Calculated properties

[revTPSS] MgO (magnesia) [#72], arsenic on the oxygen site (As_O) (site 2 of 3), 1-in-24 replacement: net spin moment of the cell = 1 μB, largest spin moment on one atom = 0.333 μB
[hybrid DFT (HSE06)] Fe8Co2Si [#12] (remark: doubtful: it includes the strain energy of another functional's geometry): energy of formation = -0.17 eV per atom
[DFT-PBEsol] LaBiO3 [#14], (010) face, 6.3 Å thick: surface energy = 0.40 J/m²
[HISS] Mg3RuPd2InGe2 [#38]: computed band gap = 0.00 eV
[mTASK] SrAuSbTe3 [#11]: mean electron mass = 0.28 electron masses
[DFT (r2SCAN)] MoFeRh14 [#123], neutral iron-on-rhodium antisite (Fe_Rh) (site 4 of 5), 32-atom supercell (remark: doubtful): density of states within about 0.4 eV of the Fermi level = 1.109 states/eV per atom, spin polarisation near the Fermi level = 1.02 %, net spin moment of the cell = 9.51 μB, largest spin moment on one atom = 3.396 μB
[rigid-ion Morse (force field)] ZnTiO3 (zinc metatitanate) [#36] (remark: doubtful: it relaxed to a cell whose proportions differ from the given one's by over 8%): lowest optical phonon at the zone centre (negative if imaginary) = 65.05 cm⁻¹
[DFT (r2SCAN)] WSnS4 [#8]: computed band gap = 0.00 eV
[hybrid DFT (HSE06)] La2W2O9 [#2], rhodium on the tungsten site (Rh_W) (6-fold site), 1-in-4 replacement: computed widest gap near the Fermi level = 2.022 eV, computed gap between filled and empty levels = 2.022 eV, net spin moment of the cell = 3 μB, largest spin moment on one atom = 1.175 μB
[DFT-PBEsol] Ni3Pd5Se8 [#12]: energy of formation = -0.28 eV per atom
[rev-vdW-DF2] TaMoS3Se [#156], bismuth on the selenium site (Bi_Se) (next to 3 Ta), 1-in-6 replacement: density of states within about 0.4 eV of the Fermi level = 0.349 states/eV per atom
[MACE-MPA-0 (machine-learned potential)] Co3NiSiGe [#31], (100) face, 7.4 Å thick: surface energy = 2.00 J/m²
[r2SCAN+rVV10] Zn13Fe2S6Se9 [#1], two dopants in close proximity: computed widest gap near the Fermi level = 0.717 eV, computed gap between filled and empty levels = 0.717 eV
[DFT (r2SCAN)] Ca2AuO2Br [#166], (11-20) face, 3.8 Å thick: computed band gap = 2.95 eV
[MGGAC] AgCrTe2 [R-3m], (11-20) surface, 3.9 Å film (remark: doubtful): density of states within about 0.2 eV of the Fermi level = 0.311 states/eV per atom
[vdW-DF3-opt2] LaSc5Zn4 [#123], (101) face, 9.8 Å thick (remark: doubtful: it includes the strain energy of another functional's geometry): surface energy = 1.49 J/m²
[DFT-PBEsol] ScHf2Zr4 [#166], (11-20) face, 4.8 Å thick: density of states within about 0.2 eV of the Fermi level = 1.321 states/eV per atom
[WC] Sc2HfB6 [#191], neutral boron vacancy (V_B), 27-atom supercell: density of states within about 0.4 eV of the Fermi level = 0.314 states/eV per atom
[hybrid DFT (HSE06)] InTeS [#63]: computed band gap = 0.00 eV
[hybrid DFT (HSE06)] CsPSSe2 [#71], (110) face, 17.0 Å thick: electron affinity = 2.97 eV
[SevenNet-0 (machine-learned potential)] Y3C [Immm], Ca substituting for Y (site 1 of 2), 1 in 27: substitution energy = 0.58 eV
[optPBE-vdW] cubic calcium metasilicate perovskite [#221], bismuth on the silicon site (Bi_Si), 1-in-8 replacement: net spin moment of the cell = 0.924 μB, largest spin moment on one atom = 0.286 μB
[SevenNet-l3i5 (machine-learned potential)] ordered BiSbSe1.5Te1.5, neutral bismuth-on-tellurium antisite (Bi_Te) (3-fold site) in a sheet, vs. pure elements, 20 atoms/cell: defect formation energy = 0.78 eV
[mBEEF] Pt3S4Te2 [C2/m], (010) surface, 11.3 Å film: work function = 5.76 eV